Computed values

At the r2SCAN+rVV10 level, the band of the Si-O stretch of OH bonded to Si (one mode per cell) at the reacting site after the step O-H* + SiPh(OMe)3 → O-SiPh(OMe)2* + MeOH on amorphous SiO₂ surface carrying 4.1 × 10¹⁴ OH/cm² (1.5 nm² cell) (remark: such values missed their lab check in r2SCAN+rVV10; one small patch, and a learned potential made the glass; the product may have lower forms) shows a harmonic frequency ω of 967 cm^-1 and a harmonic frequency ω of the deuterated analog (D for H) of 979 cm^-1.